Calculations on Pt₃RuCa₂Ge₄ [P4̄m2, no. 115] with DFT (r2SCAN) yield a width of the hyperbolic frequency range of 0.00 eV and an interband ε2 averaged over 800–2500 nm of 35.
Calculations on ZnAuTi [P6̄2m, no. 189] with DFT (r2SCAN) yield a width of the hyperbolic frequency range of 0.00 eV and an interband ε2 averaged over 800–2500 nm of 38.
Calculations on IrRuCoV [Pmmm, no. 47] with DFT (r2SCAN) yield a width of the hyperbolic frequency range of 0.00 eV and an interband ε2 averaged over 800–2500 nm of 70.
Calculations on AlCu₂YGe [I4mm, no. 107] with DFT (r2SCAN) yield a width of the hyperbolic frequency range of 0.00 eV and an interband ε2 averaged over 800–2500 nm of 18.
Calculations on Zr₂Sc [Cmcm, no. 63] with DFT (r2SCAN) yield a width of the hyperbolic frequency range of 0.00 eV and an interband ε2 averaged over 800–2500 nm of 38.
Calculations on Ag₃Ti₂ [P4/nmm, no. 129] with DFT (r2SCAN) yield a width of the hyperbolic frequency range of 0.00 eV and an interband ε2 averaged over 800–2500 nm of 33.
Calculations on Sr2Ag4Ga3Sn [P-4m2] with DFT (r2SCAN) yield a width of the hyperbolic frequency range of 0.00 eV and an interband ε2 averaged over 800–2500 nm of 42.
With DFT (r2SCAN), we obtain for NiPdAl2 [P4/mmm] a width of the hyperbolic frequency range of 0.00 eV and an interband ε2 averaged over 800–2500 nm of 6.3.
Calculations on La2Ga4Al3 [Cmce] with DFT (r2SCAN) yield a width of the hyperbolic frequency range of 0.00 eV and an interband ε2 averaged over 800–2500 nm of 54.
Calculations on Ga₂Ru₂YLa [P3̄m1, no. 164] with DFT (r2SCAN) yield a width of the hyperbolic frequency range of 0.00 eV and an interband ε2 averaged over 800–2500 nm of 37.
Calculations on V₄C₂AsS [P6̄m2, no. 187] with DFT (r2SCAN) yield a width of the hyperbolic frequency range of 0.00 eV and an interband ε2 averaged over 800–2500 nm of 53.
With DFT (r2SCAN), we obtain for PdRh₄Sr₂Sb₃ [P4̄m2, no. 115] a width of the hyperbolic frequency range of 0.00 eV and an interband ε2 averaged over 800–2500 nm of 30.